* CsNH₂SO₃ (cesium sulfamate) (space group P2₁/c, No. 14), (10-2)-oriented surface, terminated by a half-occupied layer of H over N, a half-occupied layer of H and O, from the bulk band edges: DFT (r2SCAN) valence band maximum below the vacuum level 5.94 eV